r2SCAN predicts that the (1 1 1) surface of tetragonal LaCoNiAs2 in P4/nmm, tetragonal (ISPIN = 1) has a surface formation energy of 1.13 J m-2.
r2SCAN predicts that the (1 1 1) surface of orthorhombic BaTi2O5 (barium dititanate) in Pnma, orthorhombic has a surface formation energy of 0.85 J m-2.
phonons alone in PBEsol, with the spins held in order, at 300 K predicts that orthorhombic Tc2Fe3Al3 in Immm, orthorhombic has an electronic mean free path ℓ (300 K, phonon scattering only) of 2.4 nm and a ρph(300 K) of 82.27 μΩ cm.
HSE06 gives tetragonal GaGe2Sb in I-42d, tetragonal a calculated energy band gap of 0.41 eV.